Task: estimate the r²SCAN result for an O atom (bonded to 2 In and 1 Zn; 3.66 Å from the defect) at an O vacancy with two H 4.1 and 4.2 Å away (charge 0; as two H on metals; the missing O was bonded to 4 In; the metals nearest to the vacant site are In at 2.3 Å, In at 2.6 Å, In at 2.6 Å, In at 2.8 Å and Zn at 3.0 Å) in amorphous oxide of In and Zn in the atomic ratio 1:2 (remark: such values missed their lab check; a learned potential made the glass).
Answer: NQCC C_Q for ¹⁷O 3.58 MHz and electric-field-gradient (EFG) asymmetry η 0.11

Task: estimate the LAK on r2SCAN geometries result for an O atom (bonded to 1 In and 2 Ga; 3.84 Å from the defect) at two interstitial H from a split H2 (charge 0; as one H on metal and a hydroxyl; the metals nearest to either H are Zn at 1.9 Å, In at 1.9 Å, Ga at 2.4 Å, In at 2.5 Å and Zn at 3.2 Å) in reduced-density amorphous InGaZnO4 (ρ = 4.75 g cm⁻³) (remark: such values missed their lab check; a learned potential made the glass).
Answer: NQCC C_Q for ¹⁷O 3.68 MHz

Task: estimate the r²SCAN result for an O atom (bonded to 2 In and 1 Ga; 2.92 Å from the defect) at an O vacancy (charge 0; the missing O was bonded to 2 In and 2 Ga; nearest metals Ga at 1.6 Å, Ga at 1.7 Å, In at 2.6 Å, In at 2.8 Å and Ga at 3.4 Å) in amorphous oxide of In and Ga in the atomic ratio 2:1 (remark: such values missed their lab check; a learned potential made the glass; includes a lasting rearrangement of the glass).
Answer: NQCC C_Q for ¹⁷O 5.17 MHz and electric-field-gradient (EFG) asymmetry η 0.16

Task: estimate the HSE06 on r2SCAN geometries result for an O atom (bonded to 1 In and 2 Ga; 2.69 Å from the defect) at an O vacancy holding one H (charge -1; as H on metal; the missing O was bonded to 3 Ga and 1 Zn; nearest metals Ga at 1.5 Å, Ga at 1.8 Å, Zn at 2.2 Å, Ga at 2.4 Å and Zn at 3.4 Å) in amorphous indium gallium zinc oxide with an atomic ratio of In:Ga:Zn = 1:4:1 (remark: such values missed their lab check; a learned potential made the glass; it may ionize in a larger cell; metals trap two of the electrons, and in HSE06 such forms are almost never as stable as charge +1).
Answer: NQCC C_Q for ¹⁷O 3.94 MHz